Calculations on MgCdTe<sub>2</sub> in P3m1, No. 156 with DFT (r2SCAN) (remark: signs depend on the cell's orientation) yield a NLO coefficient d33 of -27.0 pm/V, a NLO coefficient d22 of -14.8 pm/V and a NLO coefficient d31 of 12.2 pm/V.

Calculations on Ca<sub>2</sub>ZnMoN<sub>4</sub> in Pmn2<sub>1</sub>, No. 31 with DFT (r2SCAN) (remark: signs depend on the cell's orientation) yield a NLO coefficient d33 of -7.14 pm/V, a NLO coefficient d32 of 4.06 pm/V and a NLO coefficient d31 of 2.79 pm/V.

With DFT (r2SCAN), we obtain for 8H-SiC in P6<sub>3</sub>mc, No. 186 (remark: signs depend on the cell's orientation) a NLO coefficient d33 of 11.2 pm/V and a NLO coefficient d31 of -5.65 pm/V.

With DFT (r2SCAN), we obtain for Cu3GaAl2Se6 in C2 (remark: signs depend on the cell's orientation) a NLO coefficient d16 of -17.9 pm/V, a NLO coefficient d23 of 16.3 pm/V, a NLO coefficient d14 of -3.51 pm/V and a NLO coefficient d22 of -1.46 pm/V.

Calculations on MgRh<sub>2</sub>SnO<sub>6</sub> in R3, No. 146 with DFT (r2SCAN) (remark: signs depend on the cell's orientation) yield a NLO coefficient d33 of 28.6 pm/V, a NLO coefficient d22 of -13.8 pm/V, a NLO coefficient d31 of -3.94 pm/V and a NLO coefficient d11 of 3.75 pm/V.

With DFT (r2SCAN), we obtain for Cu3NbSe3S in R3m (remark: signs depend on the cell's orientation) a NLO coefficient d33 of -11.7 pm/V, a NLO coefficient d22 of 10.7 pm/V and a NLO coefficient d31 of 4.14 pm/V.

With DFT (r2SCAN), we obtain for Li3AsO4 in Pmn21 (remark: signs depend on the cell's orientation) a NLO coefficient d32 of 0.20 pm/V, a NLO coefficient d33 of 0.19 pm/V and a NLO coefficient d31 of -0.04 pm/V.

Calculations on CdZnS<sub>2</sub> in Pmn2<sub>1</sub>, No. 31 with DFT (r2SCAN) (remark: signs depend on the cell's orientation) yield a NLO coefficient d33 of -12.8 pm/V, a NLO coefficient d32 of 5.48 pm/V and a NLO coefficient d31 of 5.44 pm/V.